Simulation summary

We ran ωB97X-D3(BJ) on gaseous Mo(allyl)(CO)2⁺ (singlet, cation of: (allyl)dicarbonylmolybdenum) and found that its shortest centre–ligand Mo–C bond distance is 1.959 Å, its longest Mo–C distance from the central atom to a ligand is 2.255 Å, its C–Mo–C valence angle is 81 degrees and its C-Mo-allyl angle is 98 degrees.